When the Cd-F pair (Cd_Ga–F_i) in wurtzite GaN (P63mc) (charge -1, spin 1/2, about C1 symmetry, nucleus: Ga with 4 N at 1.94 to 1.96 Å, 1.96 Å from the atom with the most spin) is calculated with hybrid DFT (HSE06) (remark: the isotropic part lacks core polarization), the isotropic ⁶⁹Ga hyperfine coupling a is -88.2 MHz and the axial ⁶⁹Ga hyperfine coupling b (A∥ = a + 2b) is -1.90 MHz.